First-principles data

We ran PBEsol ΔSCF on r²SCAN+rVV10 geometries on a Cl atom (in Cl2Hf; bonded to Hf; one of 2 alike) of the adsorbed product of the step O-H* + O-HfCl3* → (O)2HfCl2* + HCl (earlier: HfCl4 binds at O-H and loses Cl as HCl) on amorphous SiO2 with 4.1 OH per nm² (coverage 0.69 per nm²) (remark: its lab check passed, but had no case like this; one small patch, and a learned potential made the glass; the surface is metastable, as it has a lower form; the product may have lower forms) and found that its Cl 2p3/2 XPS peak position on a binding-energy scale zeroed at the adsorbate-free surface's vacuum level and calibrated with one measured line is 205.34 eV.
When a Cl atom (in Cl2HSi; bonded to Si; one of 2 alike) of reacted SiHCl3 (split into Cl2H2OSi (with OH from the slab, with no bond to the surface) and Cl (on Al)) on a-Al₂O₃ (7.2 OH/nm²) (adsorption density 0.90 nm⁻²) is calculated with PBEsol ΔSCF on r²SCAN+rVV10 geometries (remark: its lab check passed, but had no case like this; one small patch, and a learned potential made the glass; the surface is metastable, as it has a lower form; other products may be lower), the Cl 2p3/2 XPS peak position on a binding-energy scale zeroed at the adsorbate-free surface's vacuum level and calibrated with one measured line is 205.12 eV.
We ran PBEsol ΔSCF on r²SCAN+rVV10 geometries on a Cl atom (in BCl2; bonded to B, and to Hf of the surface) of reacted BCl3 (split into BCl2 (on Hf and O) and Cl (on Hf)) on clean monoclinic HfO₂(001) slab (adsorption density 0.95 nm⁻²) (remark: its lab check passed, but had no case like this; the surface is metastable, as it has a lower form; other products may be lower) and found that its Cl 2p3/2 XPS peak position on a binding-energy scale zeroed at the adsorbate-free surface's vacuum level and calibrated with one measured line is 205.20 eV.
We ran RPBE ΔSCF on r²SCAN+rVV10 geometries on a Cl atom (in AlCl; bonded to Al) of reacted AlCl3 (split into AlCl (on Co) and 2 × Cl (on Co)) on bare (0001)-oriented cobalt surface (adsorption density 1.19 nm⁻²) (remark: its lab check passed, but had no case like this; other products may be lower) and found that its EB(Cl 2p3/2) (EF = 0, calibrated to one experimental line) is 198.93 eV.
We ran r²SCAN ΔSCF on r²SCAN+rVV10 geometries on a Cl atom (in Cl2MoO2; bonded to Mo) of reacted MoO2Cl2 (split into ClMoO2 (on Ga and N) and Cl (on Ga)) on bare GaN(10-10) (coverage 1.01 per nm²) (remark: its lab check passed, but had no case like this; other products may be lower; less sure, as electrons probably drifted into a level that the hole pulls down) and found that its Cl 2p3/2 XPS peak position on a binding-energy scale zeroed at the adsorbate-free surface's vacuum level and calibrated with one measured line is 204.10 eV.
When a surface Cl atom (bonded to Hf of the adsorbate; 2.6 Å above the adsorbate-free surface's top heavy atom) beside reacted HfCp2Me2 (split into C11H13ClHf (with Cl from the slab, with no bond to the surface) and CH3 (on Si)) on Si(100)-(2×1), with one Cl on each dimer atom (coverage 0.85 per nm²) is calculated with r²SCAN ΔSCF on r²SCAN+rVV10 geometries (remark: its lab check passed, but had no case like this; other products may be lower), the Cl 2p3/2 XPS peak position on a binding-energy scale zeroed at the adsorbate-free surface's vacuum level and calibrated with one measured line is 203.40 eV.
When a Cl atom (bonded to P; one of 3 alike) of intact adsorbed PCl3 on bare (111)-oriented copper surface (adsorption density 1.14 nm⁻²) is calculated with RPBE ΔSCF on r²SCAN+rVV10 geometries (remark: its lab check passed, but had no case like this; at best metastable, as a reacted form is lower), the EB(Cl 2p3/2) (EF = 0, calibrated to one experimental line) is 199.25 eV.
When a Cl atom (in Cl2HSi; bonded to Si; one of 2 alike) of the adsorbed product of the step N-H* + SiHCl3 → N-SiHCl2* + HCl on β-Si₃N₄(0001) slab terminated by 6.0 NH₂ and 6.0 NH per square nanometer of surface (adsorption density 0.67 nm⁻²) is calculated with HSE06 ΔSCF on r²SCAN+rVV10 geometries (remark: its lab check passed, but had no case like this; the product may have lower forms), the Cl 2p3/2 XPS peak position on a binding-energy scale zeroed at the adsorbate-free surface's vacuum level and calibrated with one measured line is 204.22 eV.
We ran HSE06 ΔSCF on r²SCAN+rVV10 geometries on a Cl atom (bonded to Sn; one of 2 alike) of gaseous tin dichloride (SnCl2) (gas phase, single molecule) and found that its Cl 2p3/2 core-electron binding energy (CEBE) relative to vacuum after calibration to a single measured line is 205.12 eV and its EB(Cl 2p3/2) − EB(Cl 2p3/2, Cl bonded to H in HCl gas) is -2.27 eV.
When a Cl atom (in Cl3MoO; bonded to Mo) of reacted MoOCl4 (split into Cl3MoO (on Mo and O) and Cl (on Mo)) on O-covered Mo(110) (0.50 ML, threefold sites, 2×1) (adsorption density 0.89 nm⁻²) is calculated with r²SCAN ΔSCF on r²SCAN+rVV10 geometries (remark: its lab check passed, but had no case like this; other products may be lower), the EB(Cl 2p3/2) (EF = 0, calibrated to one experimental line) is 197.24 eV.
When a Cl atom (in AlClHO; bonded to Al) of the adsorbed product of the step O-AlMeCl* + H2O → O-AlCl(OH)* + CH4 (earlier: AlMe2Cl monomer binds at O-H and loses Me as CH4) on amorphous InGaZnO4 with 6.9 OH per nm² (coverage 0.86 per nm²) is calculated with HSE06 ΔSCF on r²SCAN+rVV10 geometries (remark: its lab check passed, but had no case like this; one small patch, and a learned potential made the glass; the surface is metastable, as it has a lower form; the product may have lower forms), the Cl 2p3/2 XPS peak position on a binding-energy scale zeroed at the adsorbate-free surface's vacuum level and calibrated with one measured line is 204.20 eV.
When a Cl atom (bonded to In of the surface) of the adsorbed product of the step HfCl4 → HfCl3* + Cl* on pristine InP (110) facet (adsorption density 0.68 nm⁻²) is calculated with PBEsol ΔSCF on r²SCAN+rVV10 geometries (remark: its lab check passed, but had no case like this; the product may have lower forms), the Cl 2p3/2 XPS peak position on a binding-energy scale zeroed at the adsorbate-free surface's vacuum level and calibrated with one measured line is 202.59 eV.
We ran PBEsol ΔSCF on r²SCAN+rVV10 geometries on a Cl atom (bonded to Al, and to Ni of the surface) of intact adsorbed AlCl3 on bare NiSi(010), in the setting Pnma, whose b is the shortest axis (coverage 0.89 per nm²) (remark: its lab check passed, but had no case like this; the thin slab distorts; the surface is metastable, as it has a lower form) and found that its EB(Cl 2p3/2) (EF = 0, calibrated to one experimental line) is 199.01 eV.
We ran HSE06 ΔSCF on r²SCAN+rVV10 geometries on a Cl atom (bonded to O of the surface) of reacted Cl2 (split into Cl (on O) and Cl (on Zr)) on bare monoclinic ZrO2(-111) (coverage 0.75 per nm²) (remark: its lab check passed, but had no case like this; other products may be lower; less sure, as electrons probably drifted into a level that the hole pulls down) and found that its Cl 2p3/2 XPS peak position on a binding-energy scale zeroed at the adsorbate-free surface's vacuum level and calibrated with one measured line is 205.88 eV.
We ran PBEsol ΔSCF on r²SCAN+rVV10 geometries on a Cl atom (bonded to Ta, and to 2 Rh of the surface; one of 2 alike) of intact adsorbed TaCl5 on bare (111)-oriented rhodium surface (adsorption density 1.01 nm⁻²) (remark: its lab check passed, but had no case like this) and found that its EB(Cl 2p3/2) (EF = 0, calibrated to one experimental line) is 198.80 eV.
When a Cl atom (bonded to Al and 2 Ru of the surface; one of 2 alike) of reacted WCl5 (split into Cl3W (on Al and Ru) and 2 × Cl (on Al and Ru)) on bare RuAl(110) (coverage 1.00 per nm²) is calculated with PBEsol ΔSCF on r²SCAN+rVV10 geometries (remark: its lab check passed, but had no case like this; other products may be lower), the EB(Cl 2p3/2) (EF = 0, calibrated to one experimental line) is 198.99 eV.
When a Cl atom (bonded to Ta) of intact adsorbed TaCl5 on bare NiAl(110) (coverage 1.08 per nm²) is calculated with RPBE ΔSCF on r²SCAN+rVV10 geometries (remark: its lab check passed, but had no case like this; a charge-transfer final state, so the main line may lie higher), the EB(Cl 2p3/2) (EF = 0, calibrated to one experimental line) is 197.73 eV.
When a Cl atom (bonded to 3 Ru of the surface; one of 4 alike) of reacted SnCl4 (split into Sn (on Ru) and 4 × Cl (on Ru)) on bare (0001)-oriented ruthenium surface (adsorption density 0.99 nm⁻²) is calculated with PBEsol ΔSCF on r²SCAN+rVV10 geometries (remark: its lab check passed, but had no case like this; other products may be lower), the EB(Cl 2p3/2) (EF = 0, calibrated to one experimental line) is 198.94 eV.
When a Cl atom (bonded to 3 Ir of the surface) of reacted GaCl3 (split into Cl2Ga (on Ir) and Cl (on Ir)) on bare (111)-oriented iridium surface (adsorption density 0.98 nm⁻²) is calculated with r²SCAN ΔSCF on r²SCAN+rVV10 geometries (remark: its lab check passed, but had no case like this; other products may be lower), the EB(Cl 2p3/2) (EF = 0, calibrated to one experimental line) is 198.74 eV.
When a Cl atom (bonded to Ta; Cl-Ta 2.36 Å) of intact adsorbed TaCl5 on uncovered (111) face of CoSi₂ with a terminal silicon–cobalt–silicon trilayer (adsorption density 0.91 nm⁻²) is calculated with RPBE ΔSCF on r²SCAN+rVV10 geometries (remark: its lab check passed, but had no case like this; at best metastable, as a reacted form is lower; a charge-transfer final state, so the main line may lie higher), the EB(Cl 2p3/2) (EF = 0, calibrated to one experimental line) is 197.81 eV.
When a Cl atom (in ClMoO2; bonded to Mo) of reacted MoO2Cl2 (split into ClMoO2 (on Ge and Si) and Cl (on Si)) on p(2×2) asymmetric-dimer phase of clean Si₀.₅Ge₀.₅(100) (adsorption density 0.82 nm⁻²) is calculated with HSE06 ΔSCF on r²SCAN+rVV10 geometries (remark: its lab check passed, but had no case like this; one random arrangement of the alloy; other products may be lower; less sure, as electrons probably drifted into a level that the hole pulls down), the Cl 2p3/2 XPS peak position on a binding-energy scale zeroed at the adsorbate-free surface's vacuum level and calibrated with one measured line is 204.00 eV.
When a Cl atom (in Cl3W; bonded to W, and to 2 W of the surface) of reacted WCl5 (split into Cl3W (on W) and 2 × Cl (on W)) on bare (110)-oriented tungsten surface (adsorption density 0.88 nm⁻²) is calculated with RPBE ΔSCF on r²SCAN+rVV10 geometries (remark: its lab check passed, but had no case like this; other products may be lower), the EB(Cl 2p3/2) (EF = 0, calibrated to one experimental line) is 199.55 eV.
When a Cl atom (bonded to Si; one of 3 alike) of gaseous trichlorosilane (SiHCl3) (gas phase, single molecule) is calculated with r²SCAN ΔSCF on r²SCAN+rVV10 geometries, the Cl 2p3/2 core-electron binding energy (CEBE) relative to vacuum after calibration to a single measured line is 206.60 eV, the EB(Cl 2p3/2) − EB(Cl 2p3/2, Cl bonded to H in HCl gas) is -0.79 eV, the initial-state component of the Cl 2p3/2 binding energy shift with respect to Cl bound to H in gaseous HCl is 0.25 eV and the screening term in ΔEB(Cl 2p3/2) relative to H-bound Cl in HCl(g) is -1.04 eV.